First-principles data

[PET-OMat-S (machine-learned potential)] HfSnO4 (Cmmm), under biaxial strain of +3% in the (001) plane: total energy per atom referenced to zero strain = 20.71 meV/atom, mean in-plane stress σ_∥ (positive = tensile) = 8.385 GPa
[MACE-MPA-0 (machine-learned potential)] NaSc2AuO4 (C2/m), under uniaxial strain of -0.8% in the [100] direction: total energy per atom referenced to zero strain = 0.499 meV/atom, tension-positive uniaxial stress = -1.349 GPa
[WC] InGaSb2 (P3m1), under biaxial strain of +1% in the (0001) plane: total energy per atom referenced to zero strain = 1.859 meV/atom, mean in-plane stress σ_∥ (positive = tensile) = 0.937 GPa
[PET-OMAD-S (machine-learned potential)] Ga2PSb (P-4m2), +2% biaxial strain in the (001) plane: total energy per atom referenced to zero strain = 5.774 meV/atom, mean in-plane stress σ_∥ (positive = tensile) = 1.805 GPa
[GFN1-xTB (tight binding)] rock-salt titanium nitride, under uniaxial strain of +1% in the [001] direction: total energy per atom referenced to zero strain = 0.933 meV/atom, tension-positive uniaxial stress = 2.542 GPa
[MACE-MPA-0+D3(BJ) (machine-learned potential)] InB2P3 (R3), under biaxial strain of +2% in the (11-20) plane: total energy per atom referenced to zero strain = 6.228 meV/atom, mean in-plane stress σ_∥ (positive = tensile) = 3.029 GPa
[PET-OMAD-S (machine-learned potential)] Pb2SnNb3O9 (P-3m1), under biaxial strain of -1.6% in the (0001) plane: total energy per atom referenced to zero strain = 3.052 meV/atom, mean in-plane stress σ_∥ (positive = tensile) = -2.250 GPa
[PBEsol] ScInN2 (R-3m), +1% biaxial strain in the (0001) plane: total energy per atom referenced to zero strain = 3.173 meV/atom, mean in-plane stress σ_∥ (positive = tensile) = 4.169 GPa
[PBE] sodium bismuth sulfide (R-3m), under biaxial strain of -0.5% in the (0001) plane: total energy per atom referenced to zero strain = 0.426 meV/atom, mean in-plane stress σ_∥ (positive = tensile) = -0.470 GPa
[PBEsol] C15 MgZn2 (Fd-3m), -3% biaxial strain in the (001) plane (remark: doubtful): total energy per atom referenced to zero strain = 14.92 meV/atom
[PET-OMat-S (machine-learned potential)] wurtzite AlN (P63mc), +3.38% shear strain between [1-100] and [0001]: total energy per atom referenced to zero strain = 4.374 meV/atom, tangential stress = 3.903 GPa
[PBEsol] Ga7P4As3 (R3), +1% biaxial strain in the (0001) plane: total energy per atom referenced to zero strain = 2.384 meV/atom, mean in-plane stress σ_∥ (positive = tensile) = 1.755 GPa
[MACE-MPA-0 (machine-learned potential)] WMoN2 (Pmm2), under biaxial strain of -2% in the (100) plane: total energy per atom referenced to zero strain = 21.18 meV/atom, mean in-plane stress σ_∥ (positive = tensile) = -17.47 GPa
[PBEsol] Ge6TeSe5 (Cm), +2.4% strain along [001], no Poisson relaxation: total energy per atom referenced to zero strain = 4.079 meV/atom, tension-positive uniaxial stress = 2.524 GPa
[PBE] CdZnO2 (P3m1), +1.5% biaxial strain in the (0001) plane: total energy per atom referenced to zero strain = 2.599 meV/atom, mean in-plane stress σ_∥ (positive = tensile) = 1.991 GPa
[PBE] CuCo4AlSe8 (F-43m), under uniaxial strain of -0.5% in the [111] direction: total energy per atom referenced to zero strain = 0.182 meV/atom, tension-positive uniaxial stress = -0.611 GPa
[PET-OMAD-S (machine-learned potential)] zinc-blende GaAs (F-43m), -1.5% uniaxial strain along [111]: total energy per atom referenced to zero strain = 1.884 meV/atom, tension-positive uniaxial stress = -1.781 GPa
[PBEsol] GeBi2Te4, freestanding sheet, under an in-plane biaxial strain of +2%: total energy per atom referenced to zero strain = 5.732 meV/atom, avg. in-plane σ_2D (tension > 0) = 1.928 N/m
[SevenNet-l3i5 (machine-learned potential)] hexagonal MnCoGe (P63/mmc), under biaxial strain of +2.4% in the (0001) plane: total energy per atom referenced to zero strain = 14.25 meV/atom, mean in-plane stress σ_∥ (positive = tensile) = 7.128 GPa
[PET-OMAD-S (machine-learned potential)] HfTi2Mo3N6 (P3m1), under biaxial strain of -1.6% in the (0001) plane: total energy per atom referenced to zero strain = 8.242 meV/atom, mean in-plane stress σ_∥ (positive = tensile) = -8.630 GPa
[PBE+D3(BJ)] magnesium orthosilicate (Fd-3m), under uniaxial strain of +2% in the [001] direction: total energy per atom referenced to zero strain = 3.108 meV/atom, tension-positive uniaxial stress = 5.137 GPa
[PET-OMat-S (machine-learned potential)] In2GaAlN4 (Cm), under biaxial strain of +1.6% in the (001) plane: total energy per atom referenced to zero strain = 5.404 meV/atom, mean in-plane stress σ_∥ (positive = tensile) = 3.974 GPa
[PET-OMAD-S (machine-learned potential)] Sc4InN5 (R-3m), under uniaxial strain of +0.5% in the [11-20] direction: total energy per atom referenced to zero strain = 0.315 meV/atom, tension-positive uniaxial stress = 1.755 GPa
[PBE] cubic perovskite potassium tantalate, under biaxial strain of +1.6% in the (111) plane: total energy per atom referenced to zero strain = 7.244 meV/atom, mean in-plane stress σ_∥ (positive = tensile) = 5.566 GPa